{"formula": "γ-LiFeO2", "sg": "I41/amd", "case": "(001) surface, 6.3 Å film", "xc": "rigid-ion Morse (force field)", "remark": "not the ground state", "surface energy [J/m²]": 2.2}
{"formula": "CaMgH₄", "sg": "P2₁/m", "case": "neutral Ca vacancy defect (v_{Ca}), 24 atoms/cell", "xc": "PBE", "computed widest gap near the Fermi level [eV]": 2.328, "computed gap between filled and empty levels [eV]": 2.328}
{"formula": "TaVCN", "sg": "Cm", "xc": "r2SCAN", "density of states within about 0.4 eV of the Fermi level [states/eV per atom]": 0.588, "energy of mixing from TaVN2 and TaVC2 in the Pmm2 structure [meV/atom]": 7.583}
{"formula": "triclinic copper metavanadate", "case": "(100) surface plane, 10.0 Å thick", "xc": "vdW-DF-C09", "work function [eV]": 6.2}
{"formula": "Al₂NP", "sg": "R3m", "xc": "MACE-MPA-0 (machine-learned potential)", "bulk modulus [GPa]": 113}
{"formula": "molybdenum tetraboride", "sg": "Immm", "case": "neutral B vacancy defect (v_{B}), B-rich environment, 40 atoms per supercell", "xc": "PET-OMat-S (machine-learned potential)", "formation energy [eV]": 2.2}
{"formula": "InGa₂Al₄PAs₆", "sg": "Cm", "xc": "GFN1-xTB (tight binding)", "bulk modulus [GPa]": 65}
{"formula": "α-quartz silica", "sg": "P3₁21", "case": "(0001) surface plane, 7.3 Å thick", "xc": "PBEsol", "mean distance to the nearest neighbour [Å]": 1.588, "distance between the film's outermost nuclei [Å]": 6.441, "shortest distance between two atoms [Å]": 1.524}
{"formula": "TiPtSi", "sg": "F-43m", "xc": "PBEsol", "lattice constant a [Å]": 5.841, "density [g/cm³]": 9.033, "mean distance to the nearest neighbour [Å]": 2.529, "mean distance from Si to its 4 nearest neighbours [Å]": 2.529}
{"formula": "Sc₃Al₂N₅", "sg": "I4/mmm", "case": "(110) surface plane, 4.3 Å thick", "xc": "PBEsol", "electron affinity [eV]": 2.4}
{"formula": "zincblende gallium arsenide", "case": "(110) surface plane, 12.2 Å thick", "measured": "bulk GaAs (cubic, F-43m): band gap = 1.4 eV (298 K)", "xc": "HSE06@PBE", "computed band gap [eV]": 1.4}
{"formula": "PdNiSi₂", "sg": "P2₁/m", "xc": "LDA", "remark": "doubtful: the k-mesh, or the interpolation on it, may be too coarse", "density of states within about 0.2 eV of the Fermi level [states/eV per atom]": 0.307}
{"formula": "CdAl2HfO6", "sg": "P-3m1", "xc": "PBE", "remark": "doubtful", "hole mass (harmonic mean over directions) [m_e]": 2.151}
{"formula": "Ta₂Nb₂SSe₇", "sg": "Cm", "case": "2D form, N = 2 layers", "xc": "PBE+D3(BJ)", "computed band gap [eV]": 0.0}
{"formula": "Li₂PdH₄", "sg": "I4/mmm", "xc": "HSE06", "computed smallest direct gap [eV]": 3.330}
{"formula": "CuTe₂I", "sg": "P2₁/c", "case": "(100) surface plane, 7.9 Å thick", "xc": "PET-OMAD-S (machine-learned potential)", "surface energy [J/m²]": 0.5}
{"formula": "orthorhombic lanthanum dititanate", "sg": "Cmc2₁", "case": "As atom occupying an O lattice site (As_{O}) (site 5 of 7), 7.14% As doping", "xc": "r2SCAN+rVV10", "remark": "doubtful: the moment doesn't fit the electron count, so bands are partly filled on this k-mesh", "net spin moment of the cell [μB]": 0.500, "largest spin moment on one atom [μB]": 0.168}
{"formula": "HfZrBr₈", "sg": "P2", "xc": "HSE06", "computed band gap [eV]": 3.8}
{"formula": "Mg₄ZnS₅", "sg": "C2/m", "case": "neutral S vacancy defect (v_{S}) (next to 5 Mg and 1 Zn), 30 atoms/cell", "xc": "HSE06@PBE", "computed widest gap near the Fermi level [eV]": 2.542, "computed gap between filled and empty levels [eV]": 2.542}
{"formula": "Sr2Ni2SiGe", "sg": "Pmm2", "case": "neutral Si vacancy, 24-atom cell, from the pure elements", "xc": "SevenNet-0 (machine-learned potential)", "formation energy [eV]": 2.0}
{"formula": "Bi₂TeSe₂", "sg": "C2/m", "measured": "Bi2TeSe2 (R-3m): formation enthalpy = -128 kJ/mol, or -0.265 eV/atom", "xc": "PET-MAD-S 1.6+D3(BJ) (machine-learned potential)", "formation energy [eV per atom]": -0.4}
{"formula": "SnGeSeTe", "sg": "Pmc2₁", "xc": "rev-vdW-DF2", "mean electron effective mass [electron masses]": 0.18}
{"formula": "InGaB2N4", "sg": "I-4", "case": "neutral In-on-B antisite (site 2 of 2), 32-atom cell, from the pure elements", "xc": "SevenNet-0 (machine-learned potential)", "formation energy [eV]": 4.9}
{"formula": "Cd3Hg3STe5", "sg": "Cm", "case": "Cu substituting for Hg (site 1 of 3), 1 in 9", "xc": "RPBE", "computed gap between filled and empty levels [eV]": 0.000}